Calculated properties

At the r²SCAN level, Co substituting for Mo at the coincidence interface of tetragonal MoSi2(110) with Ti-terminated TiN(111) (most stable site, one solute atom per 0.71 nm², matched at 4:9 surface cells, rotated by 0.1°, TiN strained by 0.9% and 0.6%) (remark: an idealized interface, with no sites tried inside the TiN) shows a distance from the Co solute to the nearest Si atom of 2.26 Å, a distance from the Co solute to the nearest Ti atom of 2.58 Å, a distance from the Co solute to the nearest Mo atom of 2.94 Å, a Bader partial charge of the Co impurity atom of -0.70 e, a magnetic moment of the Co solute (Hirshfeld) of 0.00 μB and a Voronoi volume of the Co solute of 12.2 Å3.